DFT results

Fe3Au8 in C2/m, #12, NM calculation / r2SCAN+rVV10 / average volume per atom 15.5 Å^3/atom